- fcc Al(111) under a thin melt-quenched SiC layer, layer of 43 atoms per nm², mean of 2 samples, 111 Å² surface cell: r²SCAN + Boltzmann transport (remark: this method missed its lab check; a learned potential made the layer) 1 - p (0 for a specular surface) 0.951, resistivity size-effect coefficient per surface, Δρ × t, thick-film limit 9.00 μΩ cm nm
- Al/NiSi(010), MnP-type substrate, one adsorbed Al atom per cell, 114 Å² surface cell: r²SCAN + Boltzmann transport (remark: this method missed its lab check on pure metals) 1 - p (0 for a specular surface) 0.738, (ρ$_{film}$ − ρ$_0$)·t/2 for a thick film with two identical surfaces, averaged over current directions 16.00 μΩ cm nm, surface-scattering contribution to the resistivity–thickness product per surface, thick-film limit, current along [100] 12.59 μΩ cm nm, surface-scattering contribution to the resistivity–thickness product per surface, thick-film limit, current along [001] 19.41 μΩ cm nm, σ$_{diff}$ per defect 39.2 Å², defect-induced increase in the resistivity-thickness product, scaled to a defect density of 1 nm⁻² 8.51 μΩ cm nm
- bcc Mo(111) roughened by 0.5 monolayer of its own atoms on random lattice sites, mean of 2 samples, 155 Å² surface cell: r²SCAN + Boltzmann transport (remark: this method missed its lab check) 1 - p (0 for a specular surface) 0.859, resistivity size-effect coefficient per surface, Δρ × t, thick-film limit 9.92 μΩ cm nm
- L12 Al3Zr(111) with one adsorbed Cl atom per cell, 116 Å² surface cell: PBEsol + Boltzmann transport (remark: the same calculation in r2SCAN missed its lab check on pure metals; a wider cell would probably scatter more) 1 - p (0 for a specular surface) 0.591, resistivity size-effect coefficient per surface, Δρ × t, thick-film limit 10.18 μΩ cm nm, σ$_{diff}$ per defect 8.9 Å², defect-induced increase in the resistivity-thickness product, scaled to a defect density of 1 nm⁻² 1.54 μΩ cm nm
- CsCl-type RhAl(110) roughened by a compact island of about half a monolayer of its own atoms, 100 Å² surface cell: LAK + Boltzmann transport (remark: the same calculation in r2SCAN missed its lab check on pure metals; a wider cell would probably scatter more) 1 - p (0 for a specular surface) 0.501, (ρ$_{film}$ − ρ$_0$)·t/2 for a thick film with two identical surfaces, averaged over current directions 14.68 μΩ cm nm, surface-scattering contribution to the resistivity–thickness product per surface, thick-film limit, current along [001] 20.53 μΩ cm nm, surface-scattering contribution to the resistivity–thickness product per surface, thick-film limit, current along [1$\bar{1}$0] 8.69 μΩ cm nm
- fcc Rh(100) with a flat, clean surface, 116 Å² surface cell: r²SCAN + Boltzmann transport (remark: this method missed its lab check) 1 - p (0 for a specular surface) 0.409, resistivity size-effect coefficient per surface, Δρ × t, thick-film limit 2.73 μΩ cm nm, degree of diffuse electron scattering 1 - p without relaxation (0 when purely specular) 0.436, fully diffuse value of one surface's contribution to (ρ − ρ$_0$)d in a thick film 6.66 μΩ cm nm
- Si-terminated fluorite CoSi2(111) under a thin melt-quenched Ta layer, layer of 26 atoms per nm², mean of 2 samples, cut with its top layer 0.77 Å above the next (Co) layer, 147 Å² surface cell: LAK + Boltzmann transport (remark: the same calculation in r2SCAN missed its lab check on pure metals; a learned potential made the layer; so thin a layer can crystallize, which makes the result depend on the cell) 1 - p (0 for a specular surface) 0.715, resistivity size-effect coefficient per surface, Δρ × t, thick-film limit 13.62 μΩ cm nm
- face-centred cubic iridium (110) with a thin melt-quenched SiO$_2$ cap layer, layer of 38 atoms per nm², mean of 2 samples, 125 Å² surface cell: PBEsol+SOC + Boltzmann transport (remark: the same calculation in r2SCAN missed its lab check; a learned potential made the layer) 1 - p (0 for a specular surface) 0.752, (ρ$_{film}$ − ρ$_0$)·t/2 for a thick film with two identical surfaces, averaged over current directions 5.52 μΩ cm nm, surface-scattering contribution to the resistivity–thickness product per surface, thick-film limit, current along [1$\bar{1}$0] 4.55 μΩ cm nm, surface-scattering contribution to the resistivity–thickness product per surface, thick-film limit, current along [001] 6.50 μΩ cm nm
- fcc Ir(111) with a p(1×1) H overlayer at 1 ML coverage, primitive surface cell: r²SCAN + Boltzmann transport (remark: this method missed its lab check; the layer's order was imposed; the layer has no moiré or disorder to scatter from) 1 - p (0 for a specular surface) 0.452, resistivity size-effect coefficient per surface, Δρ × t, thick-film limit 2.65 μΩ cm nm
- fluorite AuAl2(110) with 16.3 O atoms per nm², deposited at random and annealed, mean of 2 samples, 153 Å² surface cell: PBEsol+SOC + Boltzmann transport (remark: the same calculation in r2SCAN missed its lab check on pure metals; the bare face reconstructs in this cell) 1 - p (0 for a specular surface) 0.882, (ρ$_{film}$ − ρ$_0$)·t/2 for a thick film with two identical surfaces, averaged over current directions 17.60 μΩ cm nm, surface-scattering contribution to the resistivity–thickness product per surface, thick-film limit, current along [1$\bar{1}$0] 20.19 μΩ cm nm, surface-scattering contribution to the resistivity–thickness product per surface, thick-film limit, current along [001] 14.99 μΩ cm nm
- O/NiSi$_2$(111) (fluorite, Si-terminated, 8.0 O atoms/nm², random deposition + anneal), mean of 2 samples, cut with its top layer 0.78 Å above the next (Ni) layer, 151 Å² surface cell: LAK + Boltzmann transport (remark: the same calculation in r2SCAN missed its lab check on pure metals) 1 - p (0 for a specular surface) 0.755, resistivity size-effect coefficient per surface, Δρ × t, thick-film limit 23.65 μΩ cm nm
- Al-terminated CsCl-type NiAl(100) with one adsorbed Ta atom per cell, 131 Å² surface cell: PBEsol + Boltzmann transport (remark: the same calculation in r2SCAN missed its lab check on pure metals) 1 - p (0 for a specular surface) 0.411, resistivity size-effect coefficient per surface, Δρ × t, thick-film limit 4.71 μΩ cm nm, σ$_{diff}$ per defect 50.9 Å², defect-induced increase in the resistivity-thickness product, scaled to a defect density of 1 nm⁻² 5.84 μΩ cm nm